Calculated properties

formula; space group; functional; result
Y3Ni2Sn3; Cmcm; r²SCAN; E_form -0.74 eV atom⁻¹
Zr4V4Ge3Si; No. 59; r²SCAN; E_form -0.77 eV atom⁻¹
Cs2NaGdHF5; No. 156; HSE; calculated E_g^dir 5.24 eV
Sc4O3N2; No. 63; HSE; calculated E_g^dir 2.62 eV